Computed values

1. NaTlCa2Cl6 in R3: r²SCAN+rVV10 n-type DOS effective mass 0.97 mₑ, effective density of states for electrons at T = 300 K 2.4e+19 per cm³, energy offset of the second conduction band from the first 1.28 eV, effective mass of holes 3.8 mₑ, mdh* 5.4 mₑ, Nv at 300 K 3.2e+20 per cm³
2. Ag2 Cl8 Nb1 Rb1 in P-1: r²SCAN+rVV10 n-type DOS effective mass 1.5 mₑ, effective density of states for electrons at T = 300 K 4.8e+19 per cm³, energy offset of the second conduction band from the first 0.21 eV, effective mass of holes 1.9 mₑ, mdh* 2.3 mₑ, Nv at 300 K 8.6e+19 per cm³
3. Cu1 O5 Sr1 Te1 in C2/c: r2SCAN n-type DOS effective mass 6.1 mₑ, effective density of states for electrons at T = 300 K 3.8e+20 per cm³, energy offset of the next same-spin conduction band 0.00 eV, effective mass of holes 7.2 mₑ, mdh* 8.7 mₑ, Nv at 300 K 6.4e+20 per cm³
4. Cl6 In1 Sc1 Sn1 in P312: r²SCAN+rVV10 n-type DOS effective mass 12 mₑ, effective density of states for electrons at T = 300 K 1e+21 per cm³, energy offset of the second conduction band from the first 0.00 eV, effective mass of holes 1.6 mₑ, mdh* 1.8 mₑ, Nv at 300 K 6.2e+19 per cm³
5. Zn2SiO4-III: r2SCAN n-type DOS effective mass 0.38 mₑ, effective density of states for electrons at T = 300 K 5.9e+18 per cm³, energy offset of the second conduction band from the first 1.62 eV, effective mass of holes 2.1 mₑ, mdh* 2.3 mₑ, Nv at 300 K 8.7e+19 per cm³
6. Na1 Pa1 Pt1 Se3 in Cmcm: r2SCAN n-type DOS effective mass 16 mₑ, effective density of states for electrons at T = 300 K 1.5e+21 per cm³, energy offset of the second conduction band from the first 0.00 eV, effective mass of holes 1.3 mₑ, mdh* 3.8 mₑ, Nv at 300 K 1.9e+20 per cm³
7. Cl5 F1 Rb2 U1 in Cm: r²SCAN+U n-type DOS effective mass 11 mₑ, effective density of states for electrons at T = 300 K 8.6e+20 per cm³, energy offset of the next same-spin conduction band 0.00 eV, opposite-spin CB edge relative to the overall CB minimum 0.78 eV, effective mass of holes 29 mₑ, mdh* 8.5 mₑ
8. C18H14N2O in C2/c: r²SCAN+rVV10 n-type DOS effective mass 8.3 mₑ, effective density of states for electrons at T = 300 K 6e+20 per cm³, energy offset of the second conduction band from the first 0.00 eV, effective mass of holes 13 mₑ, mdh* 9.0 mₑ, Nv at 300 K 6.8e+20 per cm³
9. Ag3PO4 in I-42m: r2SCAN n-type DOS effective mass 0.40 mₑ, effective density of states for electrons at T = 300 K 6.3e+18 per cm³, effective mass of holes 1.7 mₑ, mdh* 4.4 mₑ, Nv at 300 K 2.3e+20 per cm³, energy spacing of the two uppermost valence bands 0.39 eV
10. C8H5FeNO2S in P2_1/m: r²SCAN+rVV10 n-type DOS effective mass 13 mₑ, effective density of states for electrons at T = 300 K 1.1e+21 per cm³, energy offset of the second conduction band from the first 0.00 eV, effective mass of holes 13 mₑ, mdh* 14 mₑ, Nv at 300 K 1.3e+21 per cm³
11. Tl2WCl2F4 in C2/m: r²SCAN+U n-type DOS effective mass 12 mₑ, effective density of states for electrons at T = 300 K 1e+21 per cm³, energy offset of the next same-spin conduction band 0.60 eV, effective mass of holes 4.6 mₑ, mdh* 6.3 mₑ, Nv at 300 K 4e+20 per cm³
12. F8 Hg2 In1 K1 in P-1: r2SCAN n-type DOS effective mass 0.55 mₑ, effective density of states for electrons at T = 300 K 1e+19 per cm³, energy offset of the second conduction band from the first 2.25 eV, effective mass of holes 5.4 mₑ, mdh* 6.7 mₑ, Nv at 300 K 4.4e+20 per cm³